First-principles data

| Formula | Case | Theory | Remark | ⁶⁷Zn quadrupole coupling C_Q (eQV_zz/h) [MHz] |
|---|---|---|---|---|
| InGaZnO4 quenched into the amorphous state at 3 K ps⁻¹ | Zn atom (bonded to 5 O; 3.16 Å from the defect) at an O vacancy holding one H (charge +1; as H on metal; the missing O was bonded to 1 In, 1 Ga and 1 Zn; nearest metals In at 1.7 Å, Ga at 2.1 Å, Zn at 2.2 Å, Zn at 2.8 Å and Ga at 3.0 Å) | HSE06 on r²SCAN geometries | such values missed their lab check; a learned potential made the glass | 21.8 |